formula, system, theory, remark, shortest O-Mo contact [Å], ⟨q_Bader⟩ of solute O [e], average Voronoi volume of the O solute atoms [Å3]
solute oxygen at the asymmetric Σ75 (3 -4 0)/(2 -11 10) interface between two body-centred cubic molybdenum grains misoriented by 52.2°, "lowest arrangement found, 5.37 solute atoms per nm²", DFT (r2SCAN), a lower structure may exist, 2.02, -1.21, 11.8